DFT results

[DD-PBE0 on HSE06 geometries] wurtzite GaN (space group P63mc), Mn on Ga's site next to Sn on Ga's site, charge +1, spin 2, about C1 symmetry, nucleus: Ga with 4 N at 1.94 to 1.95 Å, 3.12 Å from the atom with the most spin, mean of 2 alike: quadrupole coupling eQVzz/h of ⁶⁹Ga = 3.73 MHz, net spin on the atom (in its Voronoi cell) = 0.012 electrons